tetragonal ordered Sn$_{0.5}$Ge$_{0.5}$ [P$\bar{4}$m2, tetragonal], antimony on the germanium site (next to 2 Ge and 2 Sn), 1 of 16 replaced | GGA-PBEsol | density of states N(E) averaged over approximately E$_{F}$ ± 0.4 eV: 0.165 states/eV per atom
ZrAuCu4 [F-43m], neutral Au vacancy, 24-atom cell | vdW-DF2 | density of states N(E) averaged over approximately E$_{F}$ ± 0.4 eV: 0.519 states/eV per atom
Mn2Fe3Ge3 [R-3m] | LDA | density of states N(E) averaged over approximately E$_{F}$ ± 0.4 eV: 0.818 states/eV per atom | spin polarization P close to the Fermi level: 25.68 % | maximum spin magnetic moment on a single atom: 2.463 Bohr magnetons
La2Y2O [P4/mmm] | r2SCAN+rVV10 | density of states N(E) averaged over approximately E$_{F}$ ± 0.4 eV: 0.924 states/eV per atom
tetragonal NiIn$_{3}$ [P4$_{2}$/mnm, tetragonal] | GGA-PBEsol | density of states N(E) averaged over approximately E$_{F}$ ± 0.4 eV: 0.482 states/eV per atom
Ti3CuAl2 [P2/m], neutral Al vacancy (site 1 of 3), 24-atom cell | r²SCAN | density of states N(E) averaged over approximately E$_{F}$ ± 0.4 eV: 1.006 states/eV per atom
tetragonal Sr$_{2}$NiO$_{3}$Cl [P4/nmm, tetragonal] | HSE | density of states N(E) averaged over approximately E$_{F}$ ± 0.4 eV: 0.134 states/eV per atom | spin polarization P close to the Fermi level: 77.69 % | maximum spin magnetic moment on a single atom: 1.089 Bohr magnetons
tetragonal Pd$_{5}$AuCu$_{2}$ [I4/mmm, tetragonal] | HISS | density of states N(E) averaged over approximately E$_{F}$ ± 0.4 eV: 0.518 states/eV per atom